Simulation summary

According to HISS, a nearest-neighbor Ge_Si–Cuᵢ pair in elemental silicon-I (total spin moment of 0 μB in the +1 charge state and 1 μB in the 0 charge state) (remark: depends on the cell's size; this method missed its lab check) has a transition level above valence band (+1/0) of 1.34 eV and a transition level below conduction band (+1/0) of 0.08 eV.
At the HSE06 level, •C(C)_3 defect near the interface of SiO₂ on diamond(111) (0.7 Å into the diamond from interface 1, total charge 0, reaction: C• + H2O → C-OH + H) (remark: one path at one site in one model; not checked against measurements) shows an energy of the initial state relative to the neutral dangling bond alone and H2O in the gas of 0.00 eV, an energy of the transition state relative to the neutral dangling bond alone and H2O in the gas of 3.30 eV and an energy of the final state relative to the neutral dangling bond alone and H2O in the gas of 2.47 eV.
According to PBEsol + harmonic transition-state theory on rescaled r²SCAN geometries and vibrations, Iᵢ migration in nickel monosilicide (Pnma) (kick-out configuration with I in place of Si at the energy minimum, transport along the fastest axis [010]) (remark: not checked against measurements; the lowest interstitial has a host atom off its site, which may take a high barrier to reach; the small cell strains the interstitial, raising its energy; the small cell strains the saddle, raising its energy; one saddle of the network is mostly a move of host atoms, with an assumed prefactor; most of the impurity would be trapped at vacancies, so a measured diffusivity would be lower) has a log10 of the diffusivity in m²/s (100 °C) of -34.1, a log10 of the diffusivity in m²/s (400 °C) of -22.0, a log10 of the diffusivity in m²/s (800 °C) of -16.3, an activation energy of diffusion (Arrhenius slope at 400 °C) of 2.02 eV and a log10 of the diffusion prefactor D0 in m²/s (400 °C) of -6.8.
At the r²SCAN level, an Y atom inserted into amorphous W₅₀Si₂₀N₃₀ (inserted into the largest voids, then relaxed, average over sites) (remark: not checked against measurements; a learned potential made the glass; an estimate, as the glass settled further at some sites) shows a solution energy (against bulk Y) of -1.28 eV.
According to rev-vdW-DF2 on r²SCAN+rVV10 geometries, one triplet O2 molecule in amorphous Ta₂O₅ network (at one cell's bottleneck, in a ring of 6 Ta and 6 O atoms, centred 1.67 Å from the nearest atom of the undisturbed glass, closest contact O to O 2.32 Å) (remark: not checked against measurements; a learned potential made the glass; bonds of the glass change; the search can miss sites where the gas takes an electron or reacts) has a barrier to permeation (highest point of the easiest path through the glass, relative to the free gas) of 2.14 eV and a barrier to diffusion (highest point of the easiest path through the glass, relative to the lowest site) of 2.03 eV.
According to HSE06, a nearest-neighbor Cl_O–Li_Ga pair in monoclinic gallia (q = 0, S = 1/2, Ga site (4 O neighbors, d_avg = 1.84 Å) and O site (3 Ga neighbors, d_avg = 1.91 Å), point group ~C1) has a net spin on all the Cl atoms of 0.01 electrons, a net spin on all the Ga atoms of -0.02 electrons, a net spin on all the Li atoms of -0.01 electrons and a net spin on all the O atoms of 1.01 electrons.
At the r²SCAN+rVV10 level, polar orthorhombic (Pca21) HfO2 with Ca on 3.12% of the cation sites and Ta on 6.25% of the cation sites (stress-free, one quasi-random Hf29Ta2CaO64 cell, uniform polarization reversal with the polar and spacer layers swapping roles) (remark: not checked against measurements) shows an energy of the reversed state relative to the start, with the dopants left in place of -0.1 meV per formula unit and a spontaneous polarization (half the charge switched along c) of 54.2 μC/cm².
At the r²SCAN+rVV10 level, a surface Co atom (bonded to 9 Co, and to F of the adsorbate; level with the adsorbate-free surface's top heavy atom; one of 6 alike) beside the adsorbed product of the step WF5* → WF4* + F* (earlier: WF6 dissociates at its bond to F) on pristine Co(0001) (surface coverage 1.19 nm⁻²) (remark: the product may have lower forms) shows a shortest bond length Co-Co of 2.39 Å, a longest bond length Co-Co of 2.59 Å and a bond length Co-F (to the adsorbate) of 2.01 Å.